Simulation summary

PET-OMAD-S (machine-learned potential) predicts that Ta5Nb2MoC8 (Pm) has a bulk modulus K of 273 GPa.

PBEsol gives Ni2Mo (Cmcm) a bulk modulus K of 261 GPa.

PBEsol gives ordered In0.2Al0.8P0.6Sb0.4 (R3m) a bulk modulus K of 66 GPa.

PBEsol predicts that ordered AlP0.8Sb0.2 (Imm2) has a bulk modulus K of 78 GPa.

SevenNet-0 (machine-learned potential) gives Cu2Au3 (Immm) (remark: doubtful: it relaxed to a cell whose proportions differ from the given one's by over 8%) a bulk modulus K of 133 GPa.

SevenNet-0 (machine-learned potential) gives Cu9NiPt2 (P-3m1) a bulk modulus K of 156 GPa.

PET-OMat-S (machine-learned potential) gives Pd3FeTi4 (P4/mmm) a bulk modulus K of 152 GPa.

PBEsol gives IrLaMgSi2 (I-4m2) a bulk modulus K of 122 GPa.